Computed values

DFT (PBEsol) gives a Hf_Zr center (next to 6 P) in Zr4P3S in R-3m (1 in 16) (remark: doubtful: the cells may differ in a second way, such as a distortion that only some of them made, so their differences needn't come from the stated change) a density of states within about 0.4 eV of the Fermi level of 0.440 states/eV per atom.
HSE06 hybrid DFT gives Sr2Ag4SbAs3 in P-4m2 a density of states within about 0.4 eV of the Fermi level of 0.201 states/eV per atom.
HSE06 hybrid DFT gives ordered Hf0.5Ti1.5Cu in P4mm a density of states within about 0.2 eV of the Fermi level of 0.363 states/eV per atom.
r2SCAN+SOC predicts that a S_Se center in In3Se in R-3m (1 in 7) has a density of states within about 0.4 eV of the Fermi level of 0.368 states/eV per atom.
r2SCAN meta-GGA predicts that ordered In0.6Ga0.4Te(110) surface in I4/mmm (6.1 Å film) has a surface energy of 0.14 J/m2.
HISS+SOC predicts that Ba2CaSeO6(110) surface in Fm-3m (8.7 Å film) has an ionization energy of 6.61 eV.
r2SCAN+SOC predicts that the (001) surface of SrIr4Ga2Ge4 in I-42m (8.9 Å film) (remark: doubtful: it includes the strain energy of another functional's geometry) has a surface energy of 1.71 J/m2.
HSE06 hybrid DFT gives a Cd_Zn⁰ center in ordered Cd0.5Zn0.5O in P-4m2 (32-atom cell) a calculated widest gap near the Fermi level of 1.385 eV and a calculated gap between filled and empty levels of 1.385 eV.
BLYP predicts that a Bi_Pd center (4-fold site) in palladium silicide in P31m (1 in 18) (remark: doubtful: it includes the strain energy of another functional's geometry) has a substitution energy of 3.10 eV.
PET-OMAD-S (machine-learned potential) gives a Si_Ge center in orthorhombic germanium selenide (1 in 16) (remark: doubtful: it includes the strain energy of another functional's geometry) a substitution energy of 0.39 eV.
r2SCAN+D3(BJ)-ATM gives SrMgPd(100) surface in Pnma (7.5 Å film) a surface energy of 0.99 J/m2.
HSE06 hybrid DFT predicts that Ti3In2Se6(010) surface in C2/m (5.3 Å film) has an electron affinity of 4.26 eV.
DFT (PBEsol) gives La3Co3Sb(0001) surface in P63/m (4.2 Å film) a density of states within about 0.2 eV of the Fermi level of 0.511 states/eV per atom and a largest spin moment on one atom of 0.000 μB.
HSE06 hybrid DFT predicts that TiCoGe(10-10) surface in P63mc (13.7 Å film) has a calculated band gap of 0.00 eV.
r2SCAN-L predicts that a V_Hf⁰ center in Hf2GaN in P63/mmc (32-atom cell) has a density of states within about 0.4 eV of the Fermi level of 0.306 states/eV per atom.
DFT (PBEsol) predicts that BaPdLiZn in R3m has a volume of 23.5 Å³/atom.
PBEsol+DMFT gives TaVN(11-20) surface in P3m1 (4.5 Å film) a calculated band gap of 0.00 eV.
vdW-DF predicts that VNbO4(110) surface in C2/m (11.0 Å film) has a largest spin moment on one atom of 1.813 μB.
r2SCAN meta-GGA gives a V_Br⁰ center (5-fold site) in K4GaBr5 in I4 (30-atom cell) a net spin moment of the cell of 1 μB and a largest spin moment on one atom of 0.342 μB.
r2SCAN meta-GGA predicts that a Ga_Co center (next to 4 Al, 4 Co and 4 Ta) in Ta2Co3Al3 in P-4m2 (1 in 12) has a density of states within about 0.4 eV of the Fermi level of 0.605 states/eV per atom, a spin polarisation near the Fermi level of -24.38 %, a net spin moment of the cell of 18.69 μB and a largest spin moment on one atom of 1.630 μB.
BEEF-vdW predicts that Sc7MoN8 in P4/mmm (far pair) has a density of states within about 0.4 eV of the Fermi level of 0.209 states/eV per atom.
DFT (PBEsol) gives the (100) surface of Be3ZnO4 in I-42m (4.0 Å film) an ionization energy of 6.84 eV.
HSE06 hybrid DFT predicts that a Sn_In center in Y2ScInN4 in C2/m (1 in 4) has a calculated widest gap near the Fermi level of 1.884 eV and a calculated gap between filled and empty levels of 0.000 eV.
BEEF-vdW gives Nb14MoRh in P4/mmm a density of states within about 0.4 eV of the Fermi level of 1.075 states/eV per atom.